Simulation summary

a-InGaZnO4 at a low density of 4.75 g/cm³, O atom (neighbours Ga at 1.83 Å (which has 4 O), Zn at 1.86 Å (3 O), Ga at 1.92 Å (3 O); 2.27 Å from the defect) at an O vacancy (charge 0; the missing O was bonded to 1 In, 1 Ga and 1 Zn; nearest metals Ga at 1.5 Å, In at 1.9 Å, Zn at 2.2 Å, Ga at 3.3 Å and Ga at 3.4 Å), broadening = 1 eV, energy calibrated to expt. ZnO peak by r2SCAN with half a core hole (remark: such values missed their lab check; a learned potential made the glass) -> leading-edge position of the O K-edge XAS at σ_abs = 0.25 Mb 532.12 eV, intensity-weighted mean energy of the O K-edge absorption (528–548 eV) 538.96 eV, O K-edge XAS peak position (1st of 2 peaks) 534.8 eV, O K-edge absorption peak energy (2nd of 2 peaks) 538.4 eV